1. GaN, (Mn<sub>Ga</sub>–Zn<sub>Ga</sub>) defect complex, charge +1, spin 1, about Cs symmetry, nucleus: Ga with 4 N at 1.93 to 2.02 Å, 3.2 Å from the atom with the most spin, mean of 2 alike: HSE06 ⁶⁹Ga quadrupole coupling constant 24.2 MHz, asymmetry parameter η 0.14, spin density integrated over the atom's Voronoi cell 0.008 electrons, site-projected net spin of s character (PAW sphere) 0.003 electrons, p-orbital spin population in the atom's PAW sphere 0.006 electrons